- ordered Mg0.5Cd0.25Zn0.25O (P3m1, trigonal), +2.4% equibiaxial strain in (11-20): PBE (11-20) out-of-plane strain -2.300 %